e + RuH(PF₃) → PF₃ + RuH+ + 2e (dissociative ionization, gas phase); CCSD(T)//ωB97X-D3(BJ) (remark: not checked against measurements; a ground state's spin is unsure); thermochemical threshold at 0 K 10.28 eV
rhombohedral lead zirconium titanium oxide Pb₂ZrTiO₆ in R3m, Hf substituting for Pb (Hf_Pb), on the 3a site with 9 O neighbours at a mean 2.77 Å; DD-RSH-CAM (remark: a lower state may be missing; spin-orbit coupling matters here, and is left out; less sure for a partly filled d or f shell); (+/2+) CTL above the VBM 3.06 eV; (+/2+) CTL below the CBM 1.33 eV
Si-terminated TaSi₂(101̄2) with an adlayer of I atoms, 1.53 nm² cell; optB88-vdW//rev-vdW-DF2 (remark: not checked against measurements; the surface itself rearranges); mean formation energy per adsorbate at 7.9 per nm², against I2(g) -1.23 eV
HBr on a fluorinated bixbyite In₂O₃(111) slab with 3.4 F in bridging sites per nm², coverage 0.56 per nm², intact; r²SCAN+rVV10 (remark: at best metastable, as a reacted form is lower in r2SCAN+rVV10); net QTAIM charge of the adsorbate 0.07 e; adsorbate-induced shift of the vacuum level -0.24 eV